Computed values

formula & symmetry & functional & net magnetization [μB/atom] \\
\hline
ArSe$_2$ & P2 & r2SCAN+rVV10 & 0.00 \\